First-principles data

formula; space group; system; theory; ionization potential (IP) [eV]
Zr2(CN2)N2; Immm; (011) surface; DFT (r2SCAN); 5.4
NO₂; No. 2; (100) surface plane; r²SCAN+rVV10; 6.7